Computed values

We ran HSE06-D3(BJ)//r2SCAN+rVV10 on the reaction MoCl5 → MoCl4* + Cl* at a full inhibitor layer of butylphosphonic acid (bound by BuPO3H2 + OH* → PC4H10O3* + H2O; 3.4 per nm²), less one molecule per cell, on amorphous TiO2 with 4.1 OH per 100 Å² of surface (A = 1.46 nm² per cell) (remark: not checked against measurements; from a constrained structure, not a true saddle; one patch of a glass that a learned potential made; the reference layer relaxed to a lower form) and found that its transition-state energy referenced to the reactants at infinite separation is -0.16 eV, its Ea from the adsorbed state is 1.15 eV and its change in transition-state energy due to the inhibitor (inhibited − uninhibited, most favorable site on each) is 1.41 eV.
We ran r²SCAN on an interstitial O2 molecule in amorphous InGaZnO4 of low density (5.53 g/cm³) (at a site beside a void where it rests at charge 0 as a triplet O2 molecule, with O bonded to no metal, and O bonded to no metal, Fermi level at the conduction band minimum, against O2 gas) (remark: a learned potential made the glass; not checked against measurements, and a related check on crystals missed; without dispersion; one site in one model; includes a lasting rearrangement of the glass) and found that its defect formation energy, q = -1 is -0.03 eV.
When the gas-phase reaction MoCl3(OiPr)2 → MoCl2(OiPr)2 + Cl is calculated with a collision-limit estimate on ωB97M(2)//PBE0-D3(BJ) (remark: not checked against measurements), the maximum possible log10 k∞ at 200 °C, k∞ in s⁻¹ is -13.8, the maximum possible log10 k∞ at 300 °C, k∞ in s⁻¹ is -8.4 and the maximum possible log10 k∞ at 400 °C, k∞ in s⁻¹ is -4.6.
We ran LAK on r2SCAN geometries on an O atom (bonded to 1 In and 3 Zn; 2.91 Å from the defect) at an O vacancy holding one H (charge +1; as H on metal; the missing O was bonded to 2 In and 2 Zn; nearest metals Zn at 1.9 Å, In at 2.1 Å, In at 2.3 Å, Zn at 2.9 Å and Zn at 3.5 Å) in amorphous In-Zn oxide (In:Zn = 1:2) (remark: such values missed their lab check; a learned potential made the glass) and found that its ¹⁷O C_Q is 2.22 MHz.
We ran r²SCAN on a Ga atom (bonded to 4 O at 1.83 to 1.88 Å) (the lower in coupling of 2 such) in amorphous oxide with a metal composition of In:Ga:Zn = 1:3:2 (quenched structure 1, no defects) (remark: such values missed their lab check; a learned potential made the glass) and found that its nuclear quadrupole coupling constant C_Q of ⁷¹Ga is -16.0 MHz and its quadrupolar asymmetry parameter ηQ is 0.36.
When Au5Sn [R32, no. 155] (r2SCAN lattice parameters and atomic positions) is calculated with HSE06 + Boltzmann transport with a constant mean free path (remark: not checked against measurements), the three-axis average of the transverse orbital MR at a field-mean free path product of 100 T nm is 2.1 %, the three-axis average of the transverse orbital MR at a field-mean free path product of 1000 T nm is 50 %, the longitudinal orbital magnetoresistance Δρ/ρ at Bℓ = 100 T nm, averaged over three axes is 1.1 % and the longitudinal orbital magnetoresistance Δρ/ρ at Bℓ = 1000 T nm, averaged over three axes is 31 %.
We ran rev-vdW-DF2 on adsorbed TiBr4 on the Al-terminated γ-TiAl(110) surface and found that its shortest adsorbate-surface Ti-Ti bond length is 2.79 Å, its minimum bond length from adsorbed-species titanium to surface aluminum is 2.98 Å, its minimum bond length from adsorbed-species bromine to surface aluminum is 2.51 Å and its intramolecular Ti–Br bond length of the adsorbed species is 2.62 Å.
We ran transition-state theory on rev-vdW-DF2//r2SCAN+rVV10 on the reaction [CH3O3S]* + MoCl5 → Cl* + [CH3O3S]MoCl4* at a full inhibitor layer of methanesulfonic acid (bound by MeSO3H → CH3SO3* + ½ H2; 6.1 per nm²) on bare W(110) slab (1.48 nm² supercell, gas pressure 10 Pa) (remark: not checked against measurements; each molecule is taken to wait as the bound ion; from a constrained structure, not a true saddle; with estimated vibrations) and found that its log10 of the reaction probability at 400 °C is -28.7.